KAg2Br3 (space group Pmmn, orthorhombic)
functional: r2SCAN+rVV10
electron effective mass: 0.32 electron masses

Hf9W4Co (space group P63/mmc)
functional: r2SCAN meta-GGA
states at the Fermi level: 0.93 per eV per atom